Simulation summary

Calculations on the reaction C2H5* → CH3CH* + H* on Si-terminated C49-TiSi2(021) (axes a < c < b) with harmonic transition-state theory on r²SCAN+rVV10//rev-vdW-DF2 (remark: the same calculation in rev-vdW-DF2 missed its lab check on barriers) yield a decadic logarithm of the forward rate coefficient in s⁻¹ at 200 °C of 3.3, a decadic logarithm of the forward rate coefficient in s⁻¹ at 300 °C of 5.0, a decadic logarithm of the forward rate coefficient in s⁻¹ at 400 °C of 6.1 and a base-10 logarithm of the per-site reverse rate constant in s⁻¹ at 300 °C and unit coverages of 8.2.
With harmonic transition-state theory on optB88-vdW//rev-vdW-DF2, we obtain for the splitting of W(C6H6)2* into W(C6H6)* and C6H6* on the tetragonal WSi2(112) surface with silicon as the outermost layer (remark: the same calculation in rev-vdW-DF2 missed its lab check on barriers; the path may rise further; the barrier may be far too high, as the path may not begin at the reactant's lowest pose; only an estimate, as no saddle converged) a decadic logarithm of the forward rate coefficient in s⁻¹ at 200 °C of -7.4, a decadic logarithm of the forward rate coefficient in s⁻¹ at 300 °C of -3.7, a decadic logarithm of the forward rate coefficient in s⁻¹ at 400 °C of -1.1, a base-10 logarithm of the per-site reverse rate constant in s⁻¹ at 300 °C and unit coverages of -33.1 and a log10 of the reactive sticking probability at 300 °C of -9.8.
With harmonic transition-state theory on optB88-vdW//rev-vdW-DF2, we obtain for CH3CN(ads) → CH2CN(ads) + H(ads) on the Mo(110) surface (remark: the same calculation in rev-vdW-DF2 missed its lab check on barriers) a decadic logarithm of the forward rate coefficient in s⁻¹ at 200 °C of 3.8, a decadic logarithm of the forward rate coefficient in s⁻¹ at 300 °C of 5.4, a decadic logarithm of the forward rate coefficient in s⁻¹ at 400 °C of 6.6, a base-10 logarithm of the per-site reverse rate constant in s⁻¹ at 300 °C and unit coverages of 7.0 and a log10 of the reactive sticking probability at 300 °C of 0.0.
Calculations on the reaction AlCl3* → AlCl2* + Cl* on Al/Co-terminated CoAl(110) with harmonic transition-state theory on optB88-vdW//rev-vdW-DF2 (remark: the same calculation in rev-vdW-DF2 missed its lab check on barriers; it probably has a faster way to split; DFT didn't follow the whole path) yield a decadic logarithm of the forward rate coefficient in s⁻¹ at 200 °C of 7.8, a decadic logarithm of the forward rate coefficient in s⁻¹ at 300 °C of 8.6, a decadic logarithm of the forward rate coefficient in s⁻¹ at 400 °C of 9.1, a base-10 logarithm of the per-site reverse rate constant in s⁻¹ at 300 °C and unit coverages of 6.2 and a log10 of the reactive sticking probability at 300 °C of 0.0.
Calculations on the reaction Ti(CH3CH(CH2)CH3)(CH3)Cl2* → Ti(CH3)Cl2* + CH3CH(CH2)CH3* on Al-terminated Al3Ti(110) with harmonic transition-state theory on optB88-vdW//rev-vdW-DF2 (remark: the same calculation in rev-vdW-DF2 missed its lab check on barriers) yield a decadic logarithm of the forward rate coefficient in s⁻¹ at 200 °C of 8.4, a decadic logarithm of the forward rate coefficient in s⁻¹ at 300 °C of 9.4, a decadic logarithm of the forward rate coefficient in s⁻¹ at 400 °C of 10.1 and a base-10 logarithm of the per-site reverse rate constant in s⁻¹ at 300 °C and unit coverages of 10.0.
With harmonic transition-state theory on optB88-vdW//rev-vdW-DF2, we obtain for the reaction Rh(acac)(CO)2* + O* → Rh(CO)2* + CH3C(O)2CHC(CH3)O* on Rh(111) precovered with 7.6 O per nm² (1.57 nm² cell, acac: acetylacetonate) (remark: the same calculation in rev-vdW-DF2 missed its lab check on clean surfaces' barriers; the layer rearranges into a higher form than its reference, and a lower one may exist; the search may have missed a lower arrangement of the layer; the barrier may be too low, as DFT didn't follow the whole path; DFT didn't follow the whole path; may be too fast, as any rise to the separated fragments isn't counted) a log₁₀(k1/s⁻¹), forward step, per site with θ = 1 for each adsorbed reactant, T = 200 °C of -8.3, a log₁₀(k1/s⁻¹), forward step, per site with θ = 1 for each adsorbed reactant, T = 300 °C of -4.5 and a log₁₀(k1/s⁻¹), forward step, per site with θ = 1 for each adsorbed reactant, T = 400 °C of -1.8.
With harmonic transition-state theory on optB88-vdW//rev-vdW-DF2, we obtain for CH2* dissociation to CH* + H* on Ni-terminated δ-Ni2Si(100) (cell axes ordered b < a < c) (remark: the same calculation in rev-vdW-DF2 missed its lab check on barriers) a decadic logarithm of the forward rate coefficient in s⁻¹ at 200 °C of 4.4, a decadic logarithm of the forward rate coefficient in s⁻¹ at 300 °C of 5.9, a decadic logarithm of the forward rate coefficient in s⁻¹ at 400 °C of 7.0 and a base-10 logarithm of the per-site reverse rate constant in s⁻¹ at 300 °C and unit coverages of 8.1.
With harmonic transition-state theory on optB88-vdW//rev-vdW-DF2, we obtain for the reaction CH3C(CH2)CH2* → tmm* + H* on Al-terminated θ-CuAl2(001) (tmm: trimethylenemethane) (remark: the same calculation in rev-vdW-DF2 missed its lab check on barriers) a decadic logarithm of the forward rate coefficient in s⁻¹ at 200 °C of 3.6, a decadic logarithm of the forward rate coefficient in s⁻¹ at 300 °C of 5.3, a decadic logarithm of the forward rate coefficient in s⁻¹ at 400 °C of 6.5 and a base-10 logarithm of the per-site reverse rate constant in s⁻¹ at 300 °C and unit coverages of 2.3.
With harmonic transition-state theory on optB88-vdW//rev-vdW-DF2, we obtain for CH3C(N)NC(CH2)O* + O* → CH3C(N)NC(CH)O* + OH* on Cu(111) (remark: the same calculation in rev-vdW-DF2 missed its lab check on barriers) a log₁₀(k1/s⁻¹), forward step, per site with θ = 1 for each adsorbed reactant, T = 200 °C of 1.1, a log₁₀(k1/s⁻¹), forward step, per site with θ = 1 for each adsorbed reactant, T = 300 °C of 3.2, a log₁₀(k1/s⁻¹), forward step, per site with θ = 1 for each adsorbed reactant, T = 400 °C of 4.7 and a base-10 logarithm of the per-site reverse rate constant in s⁻¹ at 300 °C and unit coverages of 5.1.
Calculations on the reaction Ru(chd)(CO)3* → Ru(cyclo[CH2CHCHCHCHCH])(CO)3* + H* on Ru(0001) precovered with 7.5 O per nm² (1.59 nm² cell, chd: 1,3-cyclohexadiene) with harmonic transition-state theory on RPBE//rev-vdW-DF2 (remark: may be too fast, as any rise to the separated fragments isn't counted) yield a decadic logarithm of the forward rate coefficient in s⁻¹ at 200 °C of -1.5, a decadic logarithm of the forward rate coefficient in s⁻¹ at 300 °C of 1.3, a decadic logarithm of the forward rate coefficient in s⁻¹ at 400 °C of 3.3 and a common logarithm of the reaction probability per surface collision from the gas phase at 300 °C, layer blocking not included of -19.5.
Calculations on the decomposition of adsorbed SiCl2N(C(CH3)(NCH3))(CH3) to adsorbed N,N'-dimethylacetamidinate and adsorbed SiCl2 over the Co/Si-terminated (100) surface of CoSi (Me-amd: N,N'-dimethylacetamidinate) with harmonic transition-state theory on optB88-vdW//rev-vdW-DF2 (remark: the same calculation in rev-vdW-DF2 missed its lab check on barriers) yield a decadic logarithm of the forward rate coefficient in s⁻¹ at 200 °C of 7.3, a decadic logarithm of the forward rate coefficient in s⁻¹ at 300 °C of 8.3, a decadic logarithm of the forward rate coefficient in s⁻¹ at 400 °C of 9.0 and a base-10 logarithm of the per-site reverse rate constant in s⁻¹ at 300 °C and unit coverages of 9.6.
With harmonic transition-state theory on optB88-vdW//rev-vdW-DF2, we obtain for the breakup of surface-bound TiHN into an adsorbed TiN fragment and one hydrogen adatom on the nitrogen/titanium-terminated (100) face of TiN (remark: the same calculation in rev-vdW-DF2 missed its lab check on barriers) a decadic logarithm of the forward rate coefficient in s⁻¹ at 200 °C of -0.8, a decadic logarithm of the forward rate coefficient in s⁻¹ at 300 °C of 1.7, a decadic logarithm of the forward rate coefficient in s⁻¹ at 400 °C of 3.4 and a base-10 logarithm of the per-site reverse rate constant in s⁻¹ at 300 °C and unit coverages of 9.8.
Calculations on the decomposition step of surface-bound cyclic CH(SiCl3)CHCHCHCH to cyclic CH(SiCl2)CHCHCHCH plus adsorbed Cl on Co/Si-terminated CoSi2(110) with harmonic transition-state theory on RPBE//rev-vdW-DF2 yield a decadic logarithm of the forward rate coefficient in s⁻¹ at 200 °C of -0.4, a decadic logarithm of the forward rate coefficient in s⁻¹ at 300 °C of 1.8, a decadic logarithm of the forward rate coefficient in s⁻¹ at 400 °C of 3.2, a base-10 logarithm of the per-site reverse rate constant in s⁻¹ at 300 °C and unit coverages of -2.3 and a log10 of the reactive sticking probability at 300 °C of -18.4.
With harmonic transition-state theory on RPBE//rev-vdW-DF2, we obtain for scission of SiCl2* into SiCl* and Cl* on the (011) face of IrSi terminated by Si (axes b < a < c) a decadic logarithm of the forward rate coefficient in s⁻¹ at 200 °C of 9.9, a decadic logarithm of the forward rate coefficient in s⁻¹ at 300 °C of 10.4, a decadic logarithm of the forward rate coefficient in s⁻¹ at 400 °C of 10.8, a base-10 logarithm of the per-site reverse rate constant in s⁻¹ at 300 °C and unit coverages of 8.0 and a log10 of the reactive sticking probability at 300 °C of 0.0.
Calculations on the splitting of Ni(PF3)4* into Ni(PF3)3* and PF3* on the NiSi2(111) surface with silicon as the outermost layer with harmonic transition-state theory on rev-vdW-DF2 (remark: this method missed its lab check on barriers; only an estimate, as no saddle converged) yield a decadic logarithm of the forward rate coefficient in s⁻¹ at 200 °C of -0.7, a decadic logarithm of the forward rate coefficient in s⁻¹ at 300 °C of 1.7, a decadic logarithm of the forward rate coefficient in s⁻¹ at 400 °C of 3.4, a base-10 logarithm of the per-site reverse rate constant in s⁻¹ at 300 °C and unit coverages of -0.4 and a log10 of the reactive sticking probability at 300 °C of -12.1.
With harmonic transition-state theory on RPBE//rev-vdW-DF2, we obtain for SiCl2F2* → SiClF2* + Cl* on the Si-terminated TaSi2(10-12) surface (remark: the reactant is unbound in this method, so this means little) a decadic logarithm of the forward rate coefficient in s⁻¹ at 200 °C of 2.3, a decadic logarithm of the forward rate coefficient in s⁻¹ at 300 °C of 4.0 and a decadic logarithm of the forward rate coefficient in s⁻¹ at 400 °C of 5.2.
With harmonic transition-state theory on rev-vdW-DF2, we obtain for the reaction Ni(iPr-amd)2* → Ni(iPr-amd)* + iPr-amd* on Ni/Si-terminated NiSi(111) (iPr-amd: N,N'-diisopropylacetamidinate) (remark: this method missed its lab check on barriers; the barrier may be far too high, as the path may not begin at the reactant's lowest pose) a decadic logarithm of the forward rate coefficient in s⁻¹ at 200 °C of 2.7, a decadic logarithm of the forward rate coefficient in s⁻¹ at 300 °C of 4.4, a decadic logarithm of the forward rate coefficient in s⁻¹ at 400 °C of 5.5, a base-10 logarithm of the per-site reverse rate constant in s⁻¹ at 300 °C and unit coverages of -19.2 and a log10 of the reactive sticking probability at 300 °C of 0.0.
With harmonic transition-state theory on rev-vdW-DF2, we obtain for the reaction H2O* → OH* + H* on Si-terminated tetragonal MoSi2(112) (remark: this method missed its lab check on barriers) a decadic logarithm of the forward rate coefficient in s⁻¹ at 200 °C of 9.3, a decadic logarithm of the forward rate coefficient in s⁻¹ at 300 °C of 9.7, a decadic logarithm of the forward rate coefficient in s⁻¹ at 400 °C of 10.1, a base-10 logarithm of the per-site reverse rate constant in s⁻¹ at 300 °C and unit coverages of -2.8 and a log10 of the reactive sticking probability at 300 °C of -2.0.
With harmonic transition-state theory on r²SCAN+rVV10//rev-vdW-DF2, we obtain for the splitting of SiH3OH* into SiH3* and OH* on the Mo3Si(110) surface with silicon as the outermost layer (remark: the same calculation in rev-vdW-DF2 missed its lab check on barriers) a decadic logarithm of the forward rate coefficient in s⁻¹ at 200 °C of 9.4, a decadic logarithm of the forward rate coefficient in s⁻¹ at 300 °C of 10.0, a decadic logarithm of the forward rate coefficient in s⁻¹ at 400 °C of 10.4, a base-10 logarithm of the per-site reverse rate constant in s⁻¹ at 300 °C and unit coverages of 11.1 and a log10 of the reactive sticking probability at 300 °C of 0.0.
With harmonic transition-state theory on r²SCAN+rVV10//rev-vdW-DF2, we obtain for dissociation of adsorbed RhF into adsorbed Rh and adsorbed F on Al/Rh-terminated RhAl(110) (remark: the same calculation in rev-vdW-DF2 missed its lab check on barriers) a decadic logarithm of the forward rate coefficient in s⁻¹ at 200 °C of 8.9, a decadic logarithm of the forward rate coefficient in s⁻¹ at 300 °C of 9.5, a decadic logarithm of the forward rate coefficient in s⁻¹ at 400 °C of 10.0 and a base-10 logarithm of the per-site reverse rate constant in s⁻¹ at 300 °C and unit coverages of 4.3.
With harmonic transition-state theory on rev-vdW-DF2, we obtain for scission of surface-bound W(CO)2 into surface-bound W(CO) and CO on W(110) (remark: this method missed its lab check on barriers) a decadic logarithm of the forward rate coefficient in s⁻¹ at 200 °C of 0.8, a decadic logarithm of the forward rate coefficient in s⁻¹ at 300 °C of 3.0, a decadic logarithm of the forward rate coefficient in s⁻¹ at 400 °C of 4.5 and a base-10 logarithm of the per-site reverse rate constant in s⁻¹ at 300 °C and unit coverages of 10.1.
Calculations on the reaction CCHC(CHC)CHC* → CCHCCHC* + CHC* on Co(0001) with harmonic transition-state theory on r²SCAN+rVV10//rev-vdW-DF2 (remark: the same calculation in rev-vdW-DF2 missed its lab check on barriers; its magnetic state may differ from rev-vdW-DF2's) yield a decadic logarithm of the forward rate coefficient in s⁻¹ at 200 °C of 1.3, a decadic logarithm of the forward rate coefficient in s⁻¹ at 300 °C of 3.4, a decadic logarithm of the forward rate coefficient in s⁻¹ at 400 °C of 4.9 and a base-10 logarithm of the per-site reverse rate constant in s⁻¹ at 300 °C and unit coverages of 3.9.
Calculations on (CH3)2NNH2(ads) → N(CH3)2(ads) + NH2(ads) on F-covered Ir(111), initial F coverage 11.6 atoms nm⁻² (A = 1.03 nm²) with harmonic transition-state theory on r²SCAN+rVV10//rev-vdW-DF2 (remark: the same calculation in rev-vdW-DF2 missed its lab check on clean surfaces' barriers; may be too fast, as any rise to the separated fragments isn't counted) yield a decadic logarithm of the forward rate coefficient in s⁻¹ at 200 °C of 4.9, a decadic logarithm of the forward rate coefficient in s⁻¹ at 300 °C of 6.5 and a decadic logarithm of the forward rate coefficient in s⁻¹ at 400 °C of 7.6.
With harmonic transition-state theory on optB88-vdW//rev-vdW-DF2, we obtain for the PH(a) → H(a) + P(a) dissociation step on the Al/Ir-terminated IrAl(110) facet (remark: the same calculation in rev-vdW-DF2 missed its lab check on barriers; the saddle is mainly another motion than the bond's breaking) a decadic logarithm of the forward rate coefficient in s⁻¹ at 200 °C of 8.2, a decadic logarithm of the forward rate coefficient in s⁻¹ at 300 °C of 9.1, a decadic logarithm of the forward rate coefficient in s⁻¹ at 400 °C of 9.8 and a base-10 logarithm of the per-site reverse rate constant in s⁻¹ at 300 °C and unit coverages of 4.0.